{"formula": "(10-10)-oriented Ti₂Ru₃Ga surface", "sg": "P-3m1, no. 164", "case": "3.7 Å slab", "xc": "MS-B86bl", "electron work function [eV]": 4.15}
{"formula": "Pd4Ni", "sg": "I4/mmm", "xc": "SevenNet-0 (machine-learned potential)", "remark": "without LO-TO splitting", "top zone-centre optical mode [cm^-1]": 203}
{"formula": "(110)-oriented RhNiCuZn surface", "sg": "F-43m, no. 216", "case": "10.2 Å slab", "xc": "DFT-r2SCAN", "calculated E_gap [eV]": 0.00}
{"formula": "Ba₃SeO₆", "sg": "R-3, no. 148", "case": "V_O⁰ defect, 30-atom supercell, referenced to the pure elements", "xc": "DFT-HSE06", "remark": "doubtful: it includes the strain energy of another functional's geometry", "defect formation enthalpy ΔHf [eV]": 3.00}
{"formula": "AgGaTe2", "sg": "I-42d", "case": "Li substituting for Ag, 1 in 8", "xc": "DFT-PBEsol", "substitution energy E_sub [eV]": -1.43}
{"formula": "(100)-oriented SrIn₈ surface", "sg": "I4/mmm, no. 139", "case": "19.6 Å slab", "xc": "BEEF-vdW", "remark": "doubtful: the cells may differ in a second way, such as a distortion that only some of them made, so their differences needn't come from the stated change", "electron work function [eV]": 4.03}
{"formula": "tetragonal tin(II) oxide", "case": "free-standing 2D crystal, thickness of 3 layers", "xc": "rev-vdW-DF2", "energy of cleavage [J/m^2]": 0.42}
{"formula": "(11-20)-oriented RbCaCO₃F surface", "sg": "P-6m2, no. 187", "case": "10.2 Å slab", "xc": "DFT-HSE06", "mean NN distance [Å]": 1.795, "slab thickness d between the centres of the outermost atoms [Å]": 9.654, "min. internuclear distance [Å]": 1.255}
{"formula": "(110)-oriented Sr₃Au₄Cu₂ surface", "sg": "C2/m, no. 12", "case": "8.3 Å slab", "xc": "optB88-vdW", "remark": "doubtful: it includes the strain energy of another functional's geometry", "surface energy per unit area [J/m^2]": 0.91}
{"formula": "ordered LaNiGe₀.₅Si₀.₅", "sg": "P-6m2, no. 187", "case": "V_Ni⁰ defect (next to 3 Ge), 24-atom supercell, referenced to the pure elements", "xc": "r²SCAN+rVV10", "remark": "doubtful: it includes the strain energy of another functional's geometry", "defect formation enthalpy ΔHf [eV]": 0.88}
{"formula": "RhSeSO₈", "sg": "Cm, no. 8", "xc": "rev-vdW-DF2", "total magnetic moment per atom [μ_B/atom]": 0.09}
{"formula": "Mg₇CuSi₄", "sg": "P-1, no. 2", "case": "near pair", "xc": "mBEEF", "mean density of states in a window of roughly ±0.4 eV centred on EF [states/eV per atom]": 0.243}
{"formula": "ordered LaNi₂Ge₀.₅Si₁.₅", "sg": "P-4m2, no. 115", "xc": "DFT-r2SCAN", "cell length a [Å]": 4.107, "cell parameter along the c axis [Å]": 9.680}
{"formula": "GaS", "sg": "R-3m", "case": "Be substituting for S, 1 in 14", "xc": "DFT (LDA)", "remark": "doubtful: it includes the strain energy of another functional's geometry", "substitution energy E_sub [eV]": 4.18}
{"formula": "RbH₂SeI", "sg": "Pmma, no. 51", "xc": "DFT-r2SCAN", "E_f [eV/atom]": -0.72}
{"formula": "fluorite-type PtSn₂", "case": "Y_Pt defect, 1 out of 8", "xc": "MACE-MPA-0 (machine-learned potential)", "substitution energy E_sub [eV]": 1.83}
{"formula": "Zr₂CoNi₉", "sg": "P4/mmm, no. 123", "xc": "BEEF-vdW", "mean density of states in a window of roughly ±0.4 eV centred on EF [states/eV per atom]": 0.784, "spin polarization around the Fermi energy [%]": -58.54, "maximum local spin moment [Bohr magnetons]": 1.981}
{"formula": "ZrPt₃Se₅Te₃", "sg": "P3m1, no. 156", "case": "I_Se defect (site 5 of 5), 1 out of 15", "xc": "DFT-HSE06", "mean density of states in a window of roughly ±0.4 eV centred on EF [states/eV per atom]": 0.283}
{"formula": "Al2Ti2GeO9", "sg": "C2/m", "xc": "SevenNet-l3i5 (machine-learned potential)", "VRH shear modulus G [GPa]": 59.65, "E_Hill [GPa]": 153.4, "νH": 0.286}
{"formula": "Nb3Te5", "sg": "P1", "case": "neutral Nb vacancy (site 2 of 6), 32-atom cell, Te-rich", "xc": "PET-MAD-S 1.6 (machine-learned potential)", "defect formation enthalpy ΔHf [eV]": -1.92}
{"formula": "WPd₂", "sg": "I4/mmm, no. 139", "case": "Pd_W⁰ defect, 27-atom cell, Pd-rich growth conditions", "xc": "r²SCAN-L", "remark": "doubtful: it includes the strain energy of another functional's geometry", "defect formation enthalpy ΔHf [eV]": -0.11}
{"formula": "Sn3Se2S4", "sg": "P-1", "xc": "rev-vdW-DF2", "hole conductivity effective mass (directional harmonic mean) [m₀]": 0.704}
{"formula": "PdNi₂Ge₂Si", "sg": "P4mm, no. 99", "xc": "DFT-PBEsol", "bulk modulus B0 [GPa]": 149}
{"formula": "YPtAs", "sg": "P63/mmc", "xc": "DFT-PBEsol", "mean density of states in a window of roughly ±0.4 eV centred on EF [states/eV per atom]": 0.268}